HSE06 hybrid DFT predicts that zircon-type USiO$_{4}$ has a theoretical direct band gap of 3.20 eV.